Computed values

| Crystal | Space group | System | Theory | Remark | Magnetic moment per atom [μ_B/atom] | experiment |
|---|---|---|---|---|---|---|
| (010) Li₃OsO₄ surface | C2/m, #12 | slab thickness = 7.2 Å | N12 | not the ground state | 0.17 | - |
| ZrV₂SnSe₈ | C2, #5 | ultrathin sheet, number of layers: 1 | r²SCAN+D3(BJ) | - | 0.18 | - |
| (100) USbTe surface | P4/nmm, #129 | slab thickness = 6.4 Å | HSE03 | - | 0.82 | - |
| Fe5As4 | Imm2 | - | GGA-PBEsol | - | 0.65 | - |
| (101) TiHg surface | P4/mmm, #123 | slab thickness = 14.4 Å | GGA-PBEsol | doubtful | 0.18 | - |
| (100) CoPt₂ surface | I4/mmm, #139 | slab thickness = 6.7 Å | vdW-DF-cx | - | 0.94 | - |
| TiRh₃ | - | (111) surface slab, approximately 13 Å thick, with Co on the outermost Rh sites | GGA-PBEsol | - | 0.31 | - |
| Ca₆VO₈ | Fm3̄m, #225 | - | r2SCAN meta-GGA | - | 0.07 | - |
| CrPt₃ | P6₃/mmc, #194 | - | r²SCAN+rVV10 | - | 0.69 | CrPt3 (Cu3Au type, Pm-3m): saturation moment per atom 0.545 μB (0 K, ordered state) |
| CoNi3Cu2 | P3m1 | - | GGA-PBEsol | - | 0.53 | - |
| UAsS | P4/nmm | (100) surface, 3.8 Å film | r2SCAN meta-GGA | - | 0.48 | - |
| (110) NbVMn₂ surface | P4/mmm, #123 | slab thickness = 6.2 Å | vdW-DF2 | - | 0.22 | - |
| Cs₂RbFeF₆ | Fm3̄m, #225 | - | DFT-LDA | - | 0.50 | - |
| (112̄0) Co₅Cu₂ surface | R3̄m, #166 | slab thickness = 4.9 Å | r2SCAN meta-GGA | - | 1.36 | - |
| (010) TlNi₃O₆ surface | C2/m, #12 | slab thickness = 12.7 Å | HSE06 hybrid DFT | - | 0.10 | - |
| Tl2ReBr6 | C2/m | - | rVV10 | not the ground state | 0.33 | - |